{"compound": "ZrRhPtAu", "space_group": "Pmmm, no. 47", "method": "DFT-r2SCAN", "ε2^inter(0.5 eV)": 4.1, "ε2^inter(0.75 eV)": 5.4, "ε2^inter(1 eV)": 12, "ε2^inter(1.25 eV)": 20, "ε2^inter(1.5 eV)": 27, "ε2^inter(2 eV)": 42}
{"compound": "Ac2BiHO", "space_group": "I-4m2", "method": "DFT-r2SCAN", "ε2^inter(0.5 eV)": 1.5, "ε2^inter(0.75 eV)": 1.1, "ε2^inter(1 eV)": 1.1, "ε2^inter(1.25 eV)": 1.3, "ε2^inter(1.5 eV)": 1.8, "ε2^inter(2 eV)": 5.3}
{"compound": "Ba2Pt6SnB", "space_group": "R-3m, no. 166", "method": "DFT-r2SCAN", "ε2^inter(3 eV)": 9.7, "ε2^inter(5 eV)": 5.8}
{"compound": "Ti2FeRh", "space_group": "P4/mmm, no. 123", "method": "DFT-r2SCAN", "ε2^inter(0.5 eV)": 43, "ε2^inter(0.75 eV)": 35, "ε2^inter(1 eV)": 30, "ε2^inter(1.25 eV)": 29, "ε2^inter(1.5 eV)": 29, "ε2^inter(2 eV)": 23}
{"compound": "Y2Ir3PdGe4", "space_group": "P-4m2, no. 115", "method": "DFT-r2SCAN", "ε2^inter(0.5 eV)": 49, "ε2^inter(0.75 eV)": 55, "ε2^inter(1 eV)": 44, "ε2^inter(1.25 eV)": 36, "ε2^inter(1.5 eV)": 24, "ε2^inter(2 eV)": 12}
{"compound": "rock-salt TbSe", "space_group": "Fm-3m", "method": "DFT-r2SCAN", "ε2^inter(0.5 eV)": 3.6, "ε2^inter(0.75 eV)": 1.9, "ε2^inter(1 eV)": 1.8, "ε2^inter(1.25 eV)": 1.7, "ε2^inter(1.5 eV)": 1.6, "ε2^inter(2 eV)": 1.3}
{"compound": "La2Mg4PdCu", "space_group": "Amm2", "method": "DFT-r2SCAN", "ε2^inter(3 eV)": 6.9, "ε2^inter(5 eV)": 5.8}
{"compound": "RhIr3Ge4", "space_group": "Pm, no. 6", "method": "DFT-r2SCAN", "ε2^inter(3 eV)": 13, "ε2^inter(5 eV)": 12}
{"compound": "La8Ga2Al", "space_group": "C2/m, no. 12", "method": "DFT-r2SCAN", "ε2^inter(0.5 eV)": 80, "ε2^inter(0.75 eV)": 64, "ε2^inter(1 eV)": 50, "ε2^inter(1.25 eV)": 42, "ε2^inter(1.5 eV)": 34, "ε2^inter(2 eV)": 26}
{"compound": "Zr3RhIr2Ga3", "space_group": "P-62m, no. 189", "method": "DFT-r2SCAN", "ε2^inter(0.5 eV)": 76, "ε2^inter(0.75 eV)": 38, "ε2^inter(1 eV)": 18, "ε2^inter(1.25 eV)": 13, "ε2^inter(1.5 eV)": 10, "ε2^inter(2 eV)": 20}
{"compound": "BaAuIn", "space_group": "P-62m, no. 189", "method": "DFT-r2SCAN", "ε2^inter(0.5 eV)": 59, "ε2^inter(0.75 eV)": 47, "ε2^inter(1 eV)": 29, "ε2^inter(1.25 eV)": 25, "ε2^inter(1.5 eV)": 23, "ε2^inter(2 eV)": 13}
{"compound": "L12 Zr3Al", "method": "DFT-r2SCAN", "ε2^inter(0.5 eV)": 73, "ε2^inter(0.75 eV)": 63, "ε2^inter(1 eV)": 50, "ε2^inter(1.25 eV)": 38, "ε2^inter(1.5 eV)": 33, "ε2^inter(2 eV)": 21}
{"compound": "Rh6SnSb", "space_group": "Fm-3m", "method": "DFT-r2SCAN", "ε2^inter(3 eV)": 19, "ε2^inter(5 eV)": 7.4}
{"compound": "Fe2Pt", "space_group": "P63/mmc", "method": "DFT-r2SCAN", "ε2^inter(0.5 eV)": 64, "ε2^inter(0.75 eV)": 28, "ε2^inter(1 eV)": 21, "ε2^inter(1.25 eV)": 26, "ε2^inter(1.5 eV)": 31, "ε2^inter(2 eV)": 25}
{"compound": "Zr4RhCu", "space_group": "Cmmm, no. 65", "method": "DFT-r2SCAN", "ε2^inter(3 eV)": 13, "ε2^inter(5 eV)": 11}
{"compound": "IrPd5Zn6", "space_group": "Cmmm, no. 65", "method": "DFT-r2SCAN", "ε2^inter(3 eV)": 10, "ε2^inter(5 eV)": 6.8}